First-principles data

2H-WSe2, Zn(i); HSE06 (remark: further charges may be stable); (2+/+) charge transition level above the VBM 0.54 eV; (2+/+) charge transition level below the CBM 0.98 eV; (+/0) charge transition level above the VBM 0.90 eV; (+/0) charge transition level below the CBM 0.62 eV
Ag2 S4 Sn1 Zn1 (space group I-42m, #121), Sb(Sn); HSE06; (+/0) charge transition level above the VBM 0.98 eV; (+/0) charge transition level below the CBM 0.36 eV
cubic Y2O3, (Ca(Y) + V(Y)) complex; PBE0 (remark: Ca_Y–v_Y(-4) may not be converged); (3−/4−) charge transition level above the VBM 2.64 eV
β-Si3N4 (space group P63/m), O on N's site; PBE0 (remark: the host may rearrange around O_N(-1)); (+/−) charge transition level above the VBM 4.34 eV
BaSi2O5 (space group Pnma), Ba vacancy; HSE06; (−/2−) charge transition level above the VBM 1.43 eV; (−/2−) charge transition level below the CBM 5.18 eV
Ba2 Nb2 O7 (space group Cmc2_1, #36), N(O), 4a (0, 0.15, 0.98); r2SCAN with HSE06 band edges; (3+/2+) charge transition level above the VBM 1.26 eV; (3+/2+) charge transition level below the CBM 3.00 eV; (0/−) charge transition level above the VBM 1.91 eV; (0/−) charge transition level below the CBM 2.34 eV
orthorhombic Y2TiO5 (space group Pnma, #62), Ti(Y), Wyckoff site 4c, atomic coordinates 0.14, 0.25, 0.56; DD-RSH-CAM; (2+/+) charge transition level above the VBM 1.49 eV; (2+/+) charge transition level below the CBM 5.42 eV; (+/0) charge transition level above the VBM 3.71 eV; (+/0) charge transition level below the CBM 3.20 eV
ordered CdTe0.5Se0.5 (space group P-4m2, #115), In(Cd); HSE06; (+/0) charge transition level above the VBM 1.34 eV; (+/0) charge transition level below the CBM 0.01 eV
ordered Mg0.25Zn0.75Se (space group I-42m, #121), Pm(Zn), crystallographic site 4d, (x, y, z) = (0, 0.5, 0.25); r2SCAN with HSE06 band edges (remark: 4f levels left out); (+/0) charge transition level above the VBM 2.65 eV; (+/0) charge transition level below the CBM 0.03 eV
Hf2 N2 O1 (space group P1, #1), Hf(i); r2SCAN with HSE06 band edges (remark: further charges may be stable); (+/0) charge transition level above the VBM 2.75 eV; (+/0) charge transition level below the CBM 0.41 eV; (0/2−) charge transition level above the VBM 3.06 eV; (0/2−) charge transition level below the CBM 0.10 eV; (2−/3−) charge transition level above the VBM 3.10 eV; (2−/3−) charge transition level below the CBM 0.06 eV
Ca2 F1 N1 (space group Fd-3m, #227), C(N); r2SCAN with HSE06 band edges (remark: further charges may be stable); (+/0) charge transition level above the VBM 1.07 eV; (+/0) charge transition level below the CBM 1.93 eV; (0/−) charge transition level above the VBM 2.10 eV; (0/−) charge transition level below the CBM 0.90 eV
CdGaAsS (space group R3m), As vacancy; r2SCAN with HSE06 band edges (remark: further charges may be stable); (3+/+) charge transition level above the VBM 0.39 eV; (3+/+) charge transition level below the CBM 1.00 eV; (+/0) charge transition level above the VBM 0.91 eV; (+/0) charge transition level below the CBM 0.48 eV; (0/−) charge transition level above the VBM 1.18 eV; (0/−) charge transition level below the CBM 0.21 eV